Within DFT-PBE, TiGeO4 (Pnc2) is found to have a formation energy from the elements of -2.30 eV atom⁻¹. Within PBE+D3(BJ), Sn3TeSe5 (P3m1) is found to have a formation energy from the elements of -0.32 eV atom⁻¹.